Calculated properties

orthorhombic GeTiO2Se (Pmm2); GGA-PBEsol; theoretical density 4.945 g cm⁻³; avg. NN distance rNN 2.093 angstrom; unit-cell edge length a 3.769 angstrom; unit-cell edge length b 5.206 angstrom; unit cell dimension c 3.961 angstrom; Ge-site bond length averaged over the 2 nearest neighbours 2.540 angstrom